Calculated properties

Calculations on Sr3VSb3 (space group C2/m) with DFT-r2SCAN (remark: the magnetic order is undecided) yield a net magnetic moment of 0.00 μB per atom. Calculations on Ni4Pd5 (space group I4/mmm) with DFT-r2SCAN yield a largest atomic moment of 0.99 μB, a magnetisation of 0.49 T, a size of the spin polarisation at Fermi level of 80 % and a lead of parallel spins over the best other order of 62 meV per magnetic atom.